Simulation summary

Compound; Symmetry; Case; Method; Remark; Result; measured
diamond cubic Sn; -; -0.8% uniaxial strain parallel to [001]; WC; -; density of electronic states g(E) within roughly 0.2 eV on either side of the Fermi level 0.080 states/eV per atom; -
rhombohedral CuAlTe2; R3m; +1.5% uniaxial strain parallel to [1-100]; r2SCAN+D3(BJ); -; density of electronic states g(E) within roughly 0.2 eV on either side of the Fermi level 0.058 states/eV per atom; -
Sc2ZrS4; Cmmm; -; rVV10; -; density of electronic states g(E) within roughly 0.2 eV on either side of the Fermi level 0.491 states/eV per atom; -
trigonal NbMoSSe3; P3m1; -; HSE06+D3(BJ); -; density of electronic states g(E) within roughly 0.2 eV on either side of the Fermi level 0.345 states/eV per atom; -
orthorhombic LaInGaSn; Pmmm; -; hybrid DFT (HSE06); -; density of electronic states g(E) within roughly 0.2 eV on either side of the Fermi level 0.377 states/eV per atom; -
tetragonal TiZn2Si; P4/mmm; -; r2SCAN+D3(BJ)-ATM; -; "density of electronic states g(E) within roughly 0.2 eV on either side of the Fermi level 0.272 states/eV per atom; Fermi-surface average of vF 6.673 10⁵ m/s; directionally averaged bare plasma frequency 5.218 eV; in-plane Drude plasma frequency 5.556 eV; unscreened plasma frequency along c 4.465 eV; ⟨ρλ⟩ (orientational average) 14.70 10⁻¹⁶ Ω m²"; -
orthorhombic Co4ZrTaSi4; Cmmm; +1.6% equibiaxial strain in (001); DFT (PBEsol); -; "density of electronic states g(E) within roughly 0.2 eV on either side of the Fermi level 0.475 states/eV per atom; strain energy 9.066 meV per atom; mean in-plane stress σ∥ (positive = tensile) 6.960 GPa"; -
Ni2Co3Pd; P-6m2; -1% biaxial strain in the (11-20) plane; r2SCAN+rVV10; -; "density of electronic states g(E) within roughly 0.2 eV on either side of the Fermi level 0.909 states/eV per atom; spin polarization around the Fermi energy -69.50 %; maximum atom-resolved spin moment 2.027 μ_B; strain energy 2.288 meV per atom; mean in-plane stress σ∥ (positive = tensile) -3.321 GPa"; -
rhombohedral InAl3NSb3; R3m; -; DFT (PBEsol); -; "density of electronic states g(E) within roughly 0.2 eV on either side of the Fermi level 0.127 states/eV per atom; VRH shear modulus G 22.56 GPa; Hill Young's modulus EH 59.92 GPa; c11 86.07 GPa; c12 43.55 GPa; c13 38.03 GPa"; -
cubic CoNi; Pm-3m; -; TM; -; "density of electronic states g(E) within roughly 0.2 eV on either side of the Fermi level 1.479 states/eV per atom; Fermi-surface average of vF 2.724 10⁵ m/s; spin polarization around the Fermi energy -77.57 %; maximum atom-resolved spin moment 1.799 μ_B"; CoNi (Fm-3m): ordered moment = 1.8 μB (for Co, neutron diffraction)
orthorhombic Ir2C; Pnnm; -; HISS; -; density of electronic states g(E) within roughly 0.2 eV on either side of the Fermi level 0.346 states/eV per atom; -
orthorhombic SnSiC; Imm2; same cell size and shape as GeSiC; rMS-RPBEl; -; density of electronic states g(E) within roughly 0.2 eV on either side of the Fermi level 0.163 states/eV per atom; -
tetragonal Ru4RhAl5; P4/m; -; r2SCAN+SOC; -; density of electronic states g(E) within roughly 0.2 eV on either side of the Fermi level 0.657 states/eV per atom; -
tetragonal Ca2PtGaN; P4/mmm; -; DFT (PBEsol); -; "density of electronic states g(E) within roughly 0.2 eV on either side of the Fermi level 0.654 states/eV per atom; VRH shear modulus G 34.95 GPa; Hill Young's modulus EH 90.94 GPa; c11 117.2 GPa; c12 9.17 GPa; c13 77.86 GPa"; -
cubic Co2RuSn; Fm-3m; -; rMS-RPBEl; -; "density of electronic states g(E) within roughly 0.2 eV on either side of the Fermi level 0.692 states/eV per atom; Fermi-surface average of vF 4.283 10⁵ m/s; spin polarization around the Fermi energy -36.26 %; maximum atom-resolved spin moment 1.635 μ_B"; -
monoclinic PtSi; C2/m; -; vdW-DF-cx; -; "density of electronic states g(E) within roughly 0.2 eV on either side of the Fermi level 0.306 states/eV per atom; Fermi-surface average of vF 10.65 10⁵ m/s"; -
rhombohedral TaMoCN; R3m; -; DFT (PBEsol); -; "density of electronic states g(E) within roughly 0.2 eV on either side of the Fermi level 0.358 states/eV per atom; Fermi-surface average of vF 5.664 10⁵ m/s; VRH shear modulus G 65.54 GPa; Hill Young's modulus EH 183.5 GPa; c11 522.1 GPa; c12 258.4 GPa"; -
CoNiB2; Amm2; -; DFT (r2SCAN); -; "density of electronic states g(E) within roughly 0.2 eV on either side of the Fermi level 0.485 states/eV per atom; Fermi-surface average of vF 3.500 10⁵ m/s; directionally averaged bare plasma frequency 4.989 eV; ⟨ρλ⟩ (orientational average) 8.044 10⁻¹⁶ Ω m²"; -
hexagonal HfTe2; P63mc; -; N12; -; density of electronic states g(E) within roughly 0.2 eV on either side of the Fermi level 0.295 states/eV per atom; -
tetragonal Li2Cu; I4/mmm; -; DFT (PBEsol); -; "density of electronic states g(E) within roughly 0.2 eV on either side of the Fermi level 0.375 states/eV per atom; Fermi-surface average of vF 6.988 10⁵ m/s; directionally averaged bare plasma frequency 7.229 eV; in-plane Drude plasma frequency 7.720 eV; unscreened plasma frequency along c 6.132 eV; ⟨ρλ⟩ (orientational average) 8.265 10⁻¹⁶ Ω m²"; -
tetragonal HfZrRu2Sn2; P-4m2; -; DFT (LDA); -; density of electronic states g(E) within roughly 0.2 eV on either side of the Fermi level 1.567 states/eV per atom; -
tetragonal WMoSi2; P4mm; -; DFT (PBEsol); -; "density of electronic states g(E) within roughly 0.2 eV on either side of the Fermi level 0.308 states/eV per atom; Fermi-surface average of vF 4.257 10⁵ m/s; VRH shear modulus G 163.1 GPa; Hill Young's modulus EH 400.5 GPa; c11 378.2 GPa; c12 169.8 GPa"; -
MoSi2-type Au2Al; -; +0.8% uniaxial strain parallel to [110]; OFR2; -; "density of electronic states g(E) within roughly 0.2 eV on either side of the Fermi level 0.241 states/eV per atom; Fermi-surface average of vF 11.57 10⁵ m/s; strain energy 0.337 meV per atom; σ_uniaxial (tensile > 0) 0.817 GPa"; -
rhombohedral Ba2CuZn; R3m; P = 4.5 GPa; optB88-vdW; -; "density of electronic states g(E) within roughly 0.2 eV on either side of the Fermi level 0.856 states/eV per atom; Fermi-surface average of vF 3.561 10⁵ m/s"; -
cubic MgNiCuZn; F-43m; P = 2.5 GPa; DFT (PBEsol); -; "density of electronic states g(E) within roughly 0.2 eV on either side of the Fermi level 0.404 states/eV per atom; Fermi-surface average of vF 8.012 10⁵ m/s"; -
trigonal NiAu2AgIn; P3m1; -; DFT (PBEsol); -; "density of electronic states g(E) within roughly 0.2 eV on either side of the Fermi level 0.488 states/eV per atom; VRH shear modulus G 16.99 GPa; Hill Young's modulus EH 48.75 GPa; c11 155.0 GPa; c12 133.2 GPa; c13 87.26 GPa"; -
TiAg2; P6/mmm; -; PBEsol+SOC; -; density of electronic states g(E) within roughly 0.2 eV on either side of the Fermi level 0.866 states/eV per atom; -
tetragonal MnCo2Ga3; P4/mmm; -; DFT (r2SCAN); -; "density of electronic states g(E) within roughly 0.2 eV on either side of the Fermi level 0.400 states/eV per atom; spin polarization around the Fermi energy -23.35 %; maximum atom-resolved spin moment 3.338 μ_B"; -
monoclinic MgCdHgMnO4; Cm; -; DFT (r2SCAN); not the ground state; "density of electronic states g(E) within roughly 0.2 eV on either side of the Fermi level 0.134 states/eV per atom; spin polarization around the Fermi energy 58.26 %; maximum atom-resolved spin moment 3.975 μ_B"; -
tetragonal BaCaCu; P4/nmm; -; DFT (r2SCAN); -; "density of electronic states g(E) within roughly 0.2 eV on either side of the Fermi level 0.945 states/eV per atom; directionally averaged bare plasma frequency 3.587 eV; in-plane Drude plasma frequency 3.675 eV; unscreened plasma frequency along c 3.404 eV; ⟨ρλ⟩ (orientational average) 17.90 10⁻¹⁶ Ω m²; resistivity–mean free path product in the basal plane 16.43 10⁻¹⁶ Ω m²"; -
SrNi2Si2; I4/mmm; -; rSCAN; -; density of electronic states g(E) within roughly 0.2 eV on either side of the Fermi level 0.558 states/eV per atom; -
cubic WRhCu4; F-43m; -; DFT (r2SCAN); -; "density of electronic states g(E) within roughly 0.2 eV on either side of the Fermi level 0.599 states/eV per atom; directionally averaged bare plasma frequency 3.692 eV; ⟨ρλ⟩ (orientational average) 11.62 10⁻¹⁶ Ω m²"; -